1. intermetallic Sr8PtBi5 [#82], neutral bismuth-on-strontium antisite (3-fold site), 28-atom cell: DFT-HSE06 density of states within about 0.4 eV of the Fermi level 0.389 states/eV per atom
2. Tl2SnF2Br2Cl2 [#12]: r2SCAN+rVV10 hole mass (harmonic mean over directions) 0.731 m_e, energy of mixing from Tl2SnF2Cl4 and Tl2SnF2Br4 in the C2/m structure -1.792 meV/atom